{"formula": "Mo3S7TeZr", "sg": "P3m1", "case": "point defect Va_Mo× (site 3 of 3), 36-atom supercell, elemental reference states", "xc": "PET-OMat-S (machine-learned potential)", "remark": "doubtful: it includes the strain energy of another functional's geometry", "formation enthalpy [eV]": 5.7}
{"formula": "GeHf2Nb", "sg": "P4/mmm", "case": "point defect Hf_Ge×, 32-atom supercell, elemental reference states", "xc": "r²SCAN-L", "remark": "doubtful: it includes the strain energy of another functional's geometry", "formation enthalpy [eV]": 2.1}
{"formula": "ScIn5N6", "sg": "P3m1", "xc": "r2SCAN meta-GGA", "a [Å]": 3.550, "unit cell dimension c [Å]": 16.97}
{"formula": "GeP2PbPt10", "sg": "I4/mmm", "xc": "r²SCAN+SOC", "remark": "doubtful: it includes the strain energy of another functional's geometry", "alloy formation enthalpy from the P4/mmm parent compounds Pt5PbP and Pt5GeP [meV atom⁻¹]": 12.14}
{"formula": "D022 NbPd3", "sg": "I4/mmm", "xc": "DFT (PBEsol)", "mean density of states in a window of roughly ±0.4 eV centred on EF [states/eV per atom]": 0.499}
{"formula": "Ca5Ir3O12", "sg": "P-62m", "case": "point defect Mn_Ir, substitution level 1/6", "xc": "TM", "spin polarisation of the electronic states near the Fermi level [%]": 14.41, "cell spin magnetic moment [Bohr magnetons]": 1.037, "largest local magnetic moment (spin contribution) [Bohr magnetons]": 2.780}
{"formula": "In2AlAsSb2", "sg": "Pm", "case": "neutral In vacancy (site 2 of 4), 24-atom cell", "xc": "r2SCAN meta-GGA", "average outward displacement of the defect's nearest neighbors [Å]": -0.289, "maximum displacement of a host atom from its unrelaxed position [Å]": 0.572}
{"formula": "NaYP2S6", "sg": "P-1", "case": "neutral P-on-S antisite (site 5 of 6), 40-atom cell, from the pure elements", "xc": "MACE-MPA-0 (machine-learned potential)", "formation enthalpy [eV]": 1.8}
{"formula": "GePPd2Sr", "sg": "I4mm", "xc": "r2SCAN meta-GGA", "a [Å]": 4.328, "unit cell dimension c [Å]": 9.987}
{"formula": "Au3InMg2Y3 (010)", "sg": "Amm2", "case": "13.0-Å-thick slab", "xc": "TASK", "workfunction [eV]": 3.1}
{"formula": "AlC2TaTi2", "sg": "P-3m1", "case": "point defect Cd_Al, with 12.5% cadmium", "xc": "HSE06 hybrid DFT", "mean density of states in a window of roughly ±0.4 eV centred on EF [states/eV per atom]": 0.273}
{"formula": "MnNi3 (0001)", "sg": "P63/mmc", "case": "6.1-Å-thick slab", "xc": "AM05", "remark": "doubtful: it includes the strain energy of another functional's geometry", "E_surf [J m⁻²]": 2.7}
{"formula": "Hf3N8V3Zr2", "sg": "R3m", "case": "point defect O_N (site 5 of 8), with 12.5% oxygen", "xc": "DFT (PBEsol)", "mean density of states in a window of roughly ±0.4 eV centred on EF [states/eV per atom]": 0.493, "spin polarisation of the electronic states near the Fermi level [%]": 0.59}
{"formula": "CrW (001)", "sg": "P4/nmm", "case": "12.0-Å-thick slab", "xc": "BLYP", "theoretical energy band gap [eV]": 0.0}
{"formula": "Pt3SSe9Sn2", "sg": "P3m1", "case": "point defect Va_Se× (site 7 of 9), 45-atom supercell, elemental reference states", "xc": "rVV10", "formation enthalpy [eV]": 0.9}
{"formula": "Ba2Mg6In", "sg": "C2/m", "case": "(100) surface, 5.3 Å film", "xc": "DFT (PBEsol)", "theoretical energy band gap [eV]": 0.0}